Calculated properties

compound; symmetry; case; theory; result
FeCo4; P-3m1; (10-11) surface, 8.5 Å film; hybrid DFT (HSE06); "density of states N(E) averaged over approximately EF ± 0.2 eV 0.246 states/eV per atom; spin polarization ratio near the Fermi energy -8.16 %; largest single-site spin moment (m_max) 3.169 μ_B"
Sr3Ga4; Immm; (010) surface, 11.8 Å film; DFT (r2SCAN); density of states N(E) averaged over approximately EF ± 0.2 eV 0.682 states/eV per atom
PdAu; Pmma; (100) surface, 11.7 Å film; MS1; density of states N(E) averaged over approximately EF ± 0.2 eV 0.844 states/eV per atom
VZnGa2; -; (100) film, about 9 Å thick; hybrid DFT (HSE06); "density of states N(E) averaged over approximately EF ± 0.2 eV 0.265 states/eV per atom; spin polarization ratio near the Fermi energy -81.34 %; largest single-site spin moment (m_max) 2.296 μ_B"
ScHf2N3; P-3m1; -; hybrid DFT (HSE06); density of states N(E) averaged over approximately EF ± 0.2 eV 0.202 states/eV per atom
Nb2W5; R-3m; -; r2SCAN+SOC; density of states N(E) averaged over approximately EF ± 0.2 eV 0.384 states/eV per atom
Ni2GaP; -; (010)-oriented slab, ca. 8 Å thick, in the ordered crystal's own setting; hybrid DFT (HSE06); density of states N(E) averaged over approximately EF ± 0.2 eV 0.379 states/eV per atom
YIrGe(010) slab; Pnma; 8.5 Å thick; DFT (r2SCAN); density of states N(E) averaged over approximately EF ± 0.2 eV 0.500 states/eV per atom
Sc2IrAg(110) slab; Fm-3m; 4.6 Å thick; DFT-PBEsol; density of states N(E) averaged over approximately EF ± 0.2 eV 0.909 states/eV per atom
ZrNbCGe(11-20) slab; P-3m1; 8.1 Å thick; SCAN+rVV10; density of states N(E) averaged over approximately EF ± 0.2 eV 0.502 states/eV per atom
TaAlSi; P3_212; -; WC; density of states N(E) averaged over approximately EF ± 0.2 eV 0.428 states/eV per atom
ZrAg5(110) slab; C2/m; 11.0 Å thick; HISS; density of states N(E) averaged over approximately EF ± 0.2 eV 0.393 states/eV per atom
Zr2InAl; P4/mmm; -; TASK; "density of states N(E) averaged over approximately EF ± 0.2 eV 0.574 states/eV per atom; mean Fermi speed 4.764 10⁵ m/s"
PtNi6Zn2(100) slab; C2/m; 15.1 Å thick; hybrid DFT (HSE06); "density of states N(E) averaged over approximately EF ± 0.2 eV 0.239 states/eV per atom; spin polarization ratio near the Fermi energy -5.48 %; largest single-site spin moment (m_max) 1.000 μ_B"
Ta5Mo4Ni; P4/mmm; -; DFT-PBEsol; density of states N(E) averaged over approximately EF ± 0.2 eV 0.782 states/eV per atom
MgSc5Zn4; P4/mmm; -; BEEF-vdW; density of states N(E) averaged over approximately EF ± 0.2 eV 1.021 states/eV per atom
FePt2Ga(100) slab; I4/mmm; 3.9 Å thick; DFT (r2SCAN); "density of states N(E) averaged over approximately EF ± 0.2 eV 0.644 states/eV per atom; largest single-site spin moment (m_max) 3.543 μ_B"
HfAgZn; I4mm; -; DFT (r2SCAN); "density of states N(E) averaged over approximately EF ± 0.2 eV 0.722 states/eV per atom; mean Fermi speed 4.808 10⁵ m/s"
Ba2AuSe(001) slab; Pmmn; 9.4 Å thick; HSEsol; density of states N(E) averaged over approximately EF ± 0.2 eV 0.908 states/eV per atom
CaPd4P2(001) slab; P4_2/mnm; 9.2 Å thick; r2SCAN+D3(BJ); density of states N(E) averaged over approximately EF ± 0.2 eV 0.541 states/eV per atom
YNiSn(10-10) slab; P-62m; 6.2 Å thick; hybrid DFT (HSE06); density of states N(E) averaged over approximately EF ± 0.2 eV 0.548 states/eV per atom
MgLa2P2; -; (100)-oriented slab, approximately 12 Å thick, indexed in the ordered unit cell, with Y on the outermost La sites; hybrid DFT (HSE06); density of states N(E) averaged over approximately EF ± 0.2 eV 0.426 states/eV per atom
AuCu8; -; (101)-oriented slab, film thickness ~10 Å, {311}-oriented with respect to the parent cubic axes, Ag in place of the outermost Cu; DFT-PBEsol; density of states N(E) averaged over approximately EF ± 0.2 eV 0.289 states/eV per atom
GeSiCSn; Pmm2; -; BEEF-vdW; density of states N(E) averaged over approximately EF ± 0.2 eV 0.160 states/eV per atom